Simulation summary

bare Co(0001) surface, ordered monolayer of the thiol C2H6S (R-SH → RS* + ½ H2, R = ethyl), coverage 3.81 molecules nm⁻², 1 per surface cell | rev-vdW-DF2 (remark: not checked against measurements; uncertain by about 0.2 μB) | change in the ferromagnetic slab's spin moment on coating -0.6 μB per molecule